First-principles data

Crystal & System & Functional & Remark & Nearest-neighbour Cl–La distance, charge state -1 [Å] & off-center distance of the Cl dopant, charge state -1 [Å] \\
\hline
hexagonal lanthanum(III) oxide & chlorine dopant on an oxygen site (Cl_O), substitutional site 1a, first coordination shell 6 × La and 6 × O, average site-to-neighbour distance 2.94 Å & HSE & this charge state isn't settled & 2.89 & 0.00 \\